Task: estimate the r2SCAN+rVV10 result for an F atom (bonded to Mo, and to Hf of the surface; accepting an H bond from O; F-Mo 2.01 Å, F-surface Hf 2.40 Å) of intact adsorbed MoF6 on hydroxylated monoclinic HfO2(-111), with 2.3 terminal OH, 2.3 bridging OH and 2.3 H2O per nm² (coverage 0.76 per nm²) (remark: a bond of the surface opens).
Answer: H-to-acceptor distance in the hydrogen bond received from oxygen 1.79 Å and vertical position with respect to the top non-H surface atom prior to adsorption -0.4 Å